Task: estimate the HSE06+D3(BJ)//r2SCAN+rVV10 result for the In_2 cluster on α-cristobalite SiO2(101) (2.4 OSiMe3/nm², 2.4 OH/nm²) (most stable cluster geometry obtained, surface reaction not included) (remark: the same calculation in r2SCAN+rVV10 missed its lab check; may include a change of the surface itself; an atom lies within the surface; the flat form isn't level).
Answer: Eb/n relative to isolated gas-phase atoms (positive = bound) 1.13 eV

Task: estimate the RPBE//r2SCAN+rVV10 result for the reaction H(g) + Cl* → HCl(g) (abstraction by a radical) at a surface C atom on otherwise H-covered diamond(110) (a neighbouring C bears H, 1.07 nm² cell) (remark: not checked against measurements).
Answer: reaction energy from separated reactants to separated products -1.91 eV, reaction energy ΔE, separated reactants → adsorbed products (before desorption) -1.83 eV and product desorption energy -0.08 eV

Q: What does PBE0-D3(BJ) on r2SCAN+rVV10 geometries give for the reaction Al-O + HCl → Al-Cl + H-O of one molecule with one Al-O bond in amorphous Al3O3N (at one 1.81 Å bond picked for a low transition state, with the attacked Al bonded to 4 O and 1 N, and the leaving O to 3 Al at angles of 102° and 130° to the bond) (remark: a learned potential made the glass)?
A: The calculated band gap at Γ of the host cell before the molecule is added is 5.61 eV.

Task: estimate the r2SCAN+rVV10 result for an orthorhombic (Pca2_1) Hf0.5Zr0.5O2(001) ferroelectric capacitor with O-terminated IrO2(100) electrodes at zero bias (8 cation planes thick, ordered alloy, rutile IrO2 strained to fit the film, abrupt single-domain model, polarization counted from cubic fluorite, with 1/2 O added and 1/2 H added for each outermost cation at its top interface, polarized toward the top interface) (remark: not checked against measurements; sensitive to spin; the reference film became distorted at an interface).
Answer: electron barrier shift ΔΦe at the upper interface (nonstoichiometric minus stoichiometric) 1.95 eV

Q: What does r²SCAN give for a carbon-for-boron substitution adjacent to a boron vacancy in h-boron nitride (at the measured lattice, charge 0, Cs symmetry, local vibrational mode: the only one, mainly a stretch of N-C) (remark: may lie within the host's longitudinal optical band)?
A: The ν_harm is 1568 cm^-1.

Q: What does DD-RSH-CAM give for Ti on Al's site in MgAl2O4 spinel (Fd-3m)?
A: The Ti–O nearest-neighbour bond length for charge +1 is 1.94 angstrom, the Ti dopant offset from the lattice site at q = +1 is 0.00 angstrom, the Ti–O nearest-neighbour bond length for charge 0 is 2.00 angstrom, the Ti dopant offset from the lattice site at q = 0 is 0.00 angstrom, the Ti–O nearest-neighbour bond length for charge -1 is 2.12 angstrom and the Ti dopant offset from the lattice site at q = -1 is 0.00 angstrom.

Q: What does r2SCAN ΔSCF on r2SCAN+rVV10 geometries give for a surface In atom (bonded to 3 P, and to C of the adsorbate; level with the adsorbate-free surface's top heavy atom) beside the adsorbed product of the step AlMe3 → AlMe2* + Me* on clean InP(110) slab (coverage 0.68 × 10¹⁴ cm⁻²) (remark: its lab check passed, but had no case like this; the product may have lower forms)?
A: The indium 3d5/2 core-electron binding energy shift (ΔCEBE) from the same level in the substrate is -0.31 eV, the ΔBE_initial(In 3d5/2) vs. substrate peak is -0.60 eV and the In 3d5/2 core-level shift from the substrate line (final-state part only) is 0.29 eV.

Task: estimate the r2SCAN on HSE06 geometries result for a tin-for-hafnium substitution adjacent to a tungsten-for-hafnium substitution in monoclinic hafnium dioxide (charge -2, spin 1, about C1 symmetry, nucleus: Hf with 7 O at 2.04 to 2.24 Å, 3.39 Å from the atom with the most spin).
Answer: N↑ − N↓ in the atom's Voronoi cell 0.008 electrons

Task: estimate the DD-r2SCAN result for a technetium-for-germanium substitution in rutile germanium oxide (No. 136) (μ_tot(q = 0) = 3 μB, μ_tot(q = -1) = 2 μB) (remark: such values missed their lab check).
Answer: vertical transition energy for radiative electron capture, initial charge state 0 0.07 eV, vertical defect-to-conduction-band transition energy, initial charge -1 1.52 eV, Eem^vert (h⁺ capture, initial q = -1) 3.48 eV and vertical photoionisation energy for hole release from charge state 0 4.93 eV

Q: What does GGA-PBEsol give for Zn at the Mo(110)/Ti(0001) coincidence interface (1 solute per 1.05 nm², 15:14 surface unit cell match, twist angle 0.4°, Ti strain 1.4% and -0.6%) (remark: the same calculation in r2SCAN missed its lab check; an idealized interface, with no sites tried inside the Ti; the partner has distorted; may depend strongly on the coverage)?
A: The Rice-Wang ΔW_sep per solute, solute retained on the cleaved Mo surface (< 0 embrittling) is 0.33 eV.

Q: What does r2SCAN ΔSCF on r2SCAN+rVV10 geometries give for a surface W atom (bonded to 10 W, and to Al of the adsorbate; level with the adsorbate-free surface's top heavy atom) beside intact adsorbed AlCl3 on W(110) (clean surface) (coverage 0.88 × 10¹⁴ cm⁻²) (remark: its lab check passed, but had no case like this; at best metastable, as a reacted form is lower)?
A: The W 4f7/2 binding energy (referenced to the Fermi level, calibrated to one measured line) is 31.01 eV, the tungsten 4f7/2 core-electron binding energy shift (ΔCEBE) from the same level in the substrate is -0.38 eV, the ΔBE_initial(W 4f7/2) vs. substrate peak is -0.25 eV and the W 4f7/2 core-level shift from the substrate line (final-state part only) is -0.13 eV.

Task: estimate the LAK on r2SCAN geometries result for a Ga atom (bonded to 4 O; 3.90 Å from the defect) at an O vacancy (charge +2; the missing O was bonded to 2 In, 1 Ga and 1 Zn; nearest metals In at 2.3 Å, In at 2.3 Å, Ga at 2.3 Å, Zn at 2.4 Å and Ga at 3.6 Å) in In-Ga-Zn oxide (amorphous, 3:2:1 metal atomic ratio) (remark: such values missed their lab check; a learned potential made the glass; includes a lasting rearrangement of the glass).
Answer: C_Q (e²qQ/h) of ⁷¹Ga 19.5 MHz